First-principles data

Calculations on Lu4ZrO4Se4 [C2/m] with PBEsol (remark: doubtful: it includes the strain energy of another functional's geometry) yield a ΔHf of -2.78 eV atom⁻¹.
Calculations on the niobium tantalum silicide NbTa₂Si₆ [C2/m] with r2SCAN (remark: doubtful: it includes the strain energy of another functional's geometry) yield a ΔHf of -0.39 eV atom⁻¹.
Calculations on SeTeW [Pnma] with PET-OMAD-S (machine-learned potential) (remark: doubtful: it includes the strain energy of another functional's geometry) yield a ΔHf of -0.31 eV atom⁻¹.
With PBEsol, we obtain for Ni₂CuSn intermetallic [Amm2] a ΔHf of -0.17 eV atom⁻¹.
Calculations on GeSbSr [R3] with PET-OMAD-S (machine-learned potential) yield a ΔHf of -0.46 eV atom⁻¹.
Calculations on ordered Mg₀.₄Zn₀.₆Se [R3m] with r2SCAN (remark: doubtful: it includes the strain energy of another functional's geometry) yield a ΔHf of -1.08 eV atom⁻¹.
With r²SCAN+rVV10, we obtain for Sn2GeSi [P21/m] (remark: doubtful: it includes the strain energy of another functional's geometry) a ΔHf of 0.08 eV atom⁻¹.
With LDA, we obtain for BrCsF [I4/mmm] a ΔHf of -2.11 eV atom⁻¹.